DFT results

| Formula | Case | Method | Remark | Shortest bond from adsorbate Sn to surface Si [Å] | Shortest bond from adsorbate Cl to surface Co [Å] | Shortest bond from adsorbate Cl to surface Si [Å] | Largest change in Sn-Cl bond length on adsorption [Å] |
|---|---|---|---|---|---|---|---|
| SnCl4 adsorbed on the clean Si-Co-Si-terminated CoSi2(111) surface | coverage 0.91 per nm², intact | r2SCAN+rVV10 | partly dissociated, with a bond stretched by over 18%; at best metastable, as a reacted form is lower in r2SCAN+rVV10 | 2.63 | 2.46 | 2.26 | 0.586 |